Task: estimate the r2SCAN meta-GGA result for an ordered alloy with Cr on 1 of 16 Ru sites in Ru (P63/mmc) (neutral Ru15Cr cell of symmetry P-6m2, in tension along [0001], other stresses relaxed).
Answer: volumetric strain at a tensile strain of 1% 0.6 %, volumetric strain at a tensile strain of 2.5% 1.5 %, volumetric strain at a tensile strain of 5% 3.1 %, volumetric strain at a tensile strain of 7.5% 4.9 %, volumetric strain at a tensile strain of 10% 6.6 % and volumetric strain at a tensile strain of 12.5% 8.0 %

Task: estimate the HSE06 ΔSCF on r²SCAN geometries result for Ti-site Ag (Ag_Ti) in tetragonal strontium titanate (charge -3, atom: Ti with 6 O at 1.78 to 2.05 Å, 3.9 Å from the defect) (remark: such values missed their lab check, which had only other elements).
Answer: change in titanium 2p binding energy from its perfect-crystal value -0.81 eV